First-principles data

Task: estimate the r²SCAN+SOC result for Lu2CCl2 in R-3m (remark: The undoped crystal's own electrons and holes change the coefficient by 10 μV/K or more up to 10¹⁹ per cm³ at 900 K, and the second set's often at heavier doping and lower temperature too. Those values hang on the gap, and on giving electrons and holes the same relaxation time. r2SCAN usually makes a gap too narrow. HSE06 gives these bands a gap of 1.68 eV).
Answer: undoped carriers of each sign (600 K) 5.5e+15 per cm³ and undoped carriers of each sign (900 K) 4.2e+17 per cm³

Q: What does r2SCAN give for magnesium tetrafluoroborate in #12?
A: The Frohlich binding (hole) is 913 meV and the Frohlich binding (electron) is 233 meV.

Q: What does r²SCAN+SOC give for electrons in Cu4HfS4 in #121?
A: The Seebeck coefficient at 600 K (doping 1e+18 per cm³) is -605 μV/K, the Seebeck coefficient at 600 K (doping 1e+19 per cm³) is -408 μV/K, the Seebeck coefficient at 600 K (doping 1e+20 per cm³) is -220 μV/K and the Seebeck coefficient at 600 K (doping 1e+21 per cm³) is -85 μV/K.

Task: estimate the r2SCAN result for Hf3N4 in C2/m (at 300 K).
Answer: cubic forces at classical thermal displacements percent of harmonic 12, four phonon percent of heat carrying phonons scattering 6 and tunnelling percent of conductivity 2

Task: estimate the r²SCAN+rVV10 and r²SCAN result for ordered ZnTe0.5Se0.5 in #156 (remark: signs depend on the cell's orientation).
Answer: piezoelectric stress coefficient (e15) 0.02 C/m², piezoelectric stress coefficient (e22) -0.13 C/m², piezoelectric stress coefficient (e31) 0.00 C/m² and piezoelectric stress coefficient (e33) -0.01 C/m²

Task: estimate the r2SCAN result for Sr11In7 in #225.
Answer: mean phonon frequency (Sr) 81 cm-1 and mean phonon frequency (In) 79 cm-1

Q: What does r2SCAN give for Cu3SiO4 in #121 (remark: has imaginary modes; without LO-TO splitting)?
A: The top optical phonon is 863 cm-1.

Q: What does r2SCAN give for scandium dihydrogen phosphate in #161 (remark: signs depend on the cell's orientation)?
A: The piezoelectric stress coefficient (e15) is 0.14 C/m², the piezoelectric stress coefficient (e22) is -0.06 C/m², the piezoelectric stress coefficient (e31) is 0.01 C/m² and the piezoelectric stress coefficient (e33) is 0.49 C/m².

Task: estimate the r2SCAN result for AgHg3SbO6 in #167.
Answer: static permittivity 11.9

Task: estimate the r2SCAN result for Ti3SnO8 in #3 (remark: signs depend on the cell's orientation).
Answer: Pockels coefficient (r32) 1.70 pm/V and Pockels coefficient (r52) 0.59 pm/V

Task: estimate the r²SCAN+SOC result for ZnSc2S4 in #227 (remark: The undoped crystal's own electrons and holes change the coefficient by 10 μV/K or more up to 10¹⁸ per cm³ at 900 K, and the second set's often at heavier doping and lower temperature too. Those values hang on the gap, and on giving electrons and holes the same relaxation time. r2SCAN usually makes a gap too narrow. HSE06 gives these bands a gap of 1.53 eV).
Answer: undoped carriers of each sign (600 K) 6.4e+15 per cm³ and undoped carriers of each sign (900 K) 2.4e+17 per cm³

Q: What does r²SCAN+U give for SrFeP2O7 in #14?
A: The vibrational free energy (50 K) is 88 meV/atom, the vibrational free energy (100 K) is 86 meV/atom, the vibrational free energy (200 K) is 78 meV/atom, the vibrational free energy (298 K) is 62 meV/atom, the vibrational free energy (600 K) is -16 meV/atom and the vibrational free energy (1000 K) is -172 meV/atom.